Computed values

Y3GaO6(110) on top of Te2O5(001)
functional: r2SCAN+rVV10 with HSE06 band edges
VBM of Y3GaO6 relative to Te2O5: 0.249 eV
CBM of Y3GaO6 relative to Te2O5: 2.35 eV

R-3m BaGeF6(10-10) on R-3m BaSiF6(10-10), fit 2
functional: r2SCAN+rVV10 with HSE06 band edges
VBM of BaGeF6 relative to BaSiF6: -0.137 eV
CBM of BaGeF6 relative to BaSiF6: -1.90 eV

Fm-3m KF(100) on P63mc InN(11-20)
functional: r2SCAN+rVV10 with HSE06 band edges
VBM of KF relative to InN: -4.00 eV
CBM of KF relative to InN: 3.71 eV

Fm-3m NaBr(110) on P-4m2 AlInAs2(112) [zincblende (110)], fit 3
functional: r2SCAN+rVV10 with HSE06 band edges
VBM of NaBr relative to AlInAs2: -2.95 eV
CBM of NaBr relative to AlInAs2: 0.985 eV

Ca3BiN(110) on top of CaF2(110)
functional: r2SCAN+rVV10 with HSE06 band edges
VBM of Ca3BiN relative to CaF2: 7.77 eV
CBM of Ca3BiN relative to CaF2: -1.02 eV

hexagonal BN(0001) on top of SrGeTeO6(0001)
functional: r2SCAN+rVV10 with HSE06 band edges
VBM of BN relative to SrGeTeO6: -0.932 eV
CBM of BN relative to SrGeTeO6: -0.662 eV

InSe(0001) (P6_3/mmc) on top of La2O2S(0001)
functional: r2SCAN+rVV10 with HSE06 band edges
VBM of InSe relative to La2O2S: -0.201 eV
CBM of InSe relative to La2O2S: -3.16 eV

Fm-3m Li3Sb(110) on Fm-3m NaI(100), fit 2
functional: r2SCAN+rVV10 with HSE06 band edges
VBM of Li3Sb relative to NaI: 3.05 eV
CBM of Li3Sb relative to NaI: -0.389 eV